First-principles data

CH3CHI adsorbed on Mo(110) precovered with 2.9 (CH3)3CN per nm² (1.75 nm² cell) was studied in rev-vdW-DF2, where its smallest bond length between I of the adsorbate and Mo of the surface equals 2.81 Å, its longest C-H bond length in the adsorbate equals 1.11 Å, its C–C bond distance in the adsorbate equals 1.50 Å and its C–I bond distance in the adsorbate equals 2.29 Å.